Computed values

ωB97M-V/SMD//B3LYP-D4 with no outer waters gives [Mn(NO₃)(OH)(H₂O)₄]⁰(aq) (octahedral, sextet, ligand bound by 1 O; ligand, in any protonation state: nitrate) a Wiberg bond index (WBI) for Mn–O(ligand) of 0.12, a WBI of the Mn–O(hydroxide) bond of 0.34 and a WBI(Mn–OH₂) of 0.13.